## interface model of orthorhombic Hf₀.₅Zr₀.₅O₂(100) on a-SiO₂, Zr atom (bonded to 6 O at 2.03 to 2.29 Å and 1 H at 2.15 Å; bonded to the added H; 1.1 Å into the orthorhombic Hf0.5Zr0.5O2 from the interface) at interstitial H (charge -1; 0.4 Å into the amorphous SiO2 from the interface) in a stack
HSE06 ΔSCF results
remark: atoms' shifts narrowly missed their lab check; one small model of the interface; the alloy is an ordered stand-in
Zr 3d binding energy shift with respect to the same atom without the defect: -0.43 eV

## Hf1 O4 Zr1 (Pc), vacancy–hydrogen complex (V_{Zr}–Hᵢ), polar orthorhombic phase, Hf and Zr in alternate (001) planes, charge -1, atom: Zr with 6 O at 2.00 to 2.27 Å, 3.7 Å from the defect
HSE06 ΔSCF on r2SCAN geometries results
remark: such values missed their lab check, which had only other elements
ΔE_B(Zr 3d) relative to the perfect crystal: -0.05 eV

## monoclinic ZrO2 (P21/c), Sc on Zr's site, charge -1, atom: Zr with 7 O at 2.01 to 2.30 Å, 3.9 Å from the defect
r2SCAN ΔSCF results
remark: such values missed their lab check, which had only other elements
ΔE_B(Zr 3d) relative to the perfect crystal: -0.25 eV
initial-state Zr 3d binding-energy shift with respect to the pristine crystal: -0.25 eV
ΔE_B(Zr 3d) due to final-state effects (vs. the pristine host): 0.00 eV